{"compound": "wurtzite AlN", "space_group": "P63mc", "system": "C on N's site next to Y on Al's site, charge 0, spin 1/2, about C3v symmetry, nucleus: Al with 4 N at 1.89 to 1.95 Å, 7.15 Å from the atom with the most spin", "method": "HSE06", "remark": "the isotropic part lacks core polarization", "²⁷Al isotropic hyperfine coupling constant [MHz]": 0.99, "²⁷Al dipolar hyperfine coupling b (A∥ = a_iso + 2b) [MHz]": 0.26}